Simulation summary

Calculations on Sr2CaZn3 in P4/mmm with SevenNet-0 (machine-learned potential) (remark: without LO-TO splitting) yield a highest Γ-point phonon frequency of 147 1/cm. With r2SCAN meta-GGA, we obtain for WTiSi in Pmmn a total EPC strength λ of 0.632 and an electronic mean free path at T = 300 K of 3.470 nm.